compound & space group & theory & remark & maximum zone-center phonon frequency (no LO-TO splitting) [1/cm] \\
\hline
intermetallic Pd$_7$In & I4/mmm & HSE06 & without LO-TO splitting & 205 \\